Computed values

PBE run on LiFeCl4 (Cmmm) (remark: not the ground state; doubtful) finished: largest atomic spin magnetic moment = 3.859 Bohr magnetons
PBE run on Ru2CoPdSi8 (P2/m) (remark: doubtful: it includes the strain energy of another functional's geometry) finished: heat of formation = -0.30 eV per atom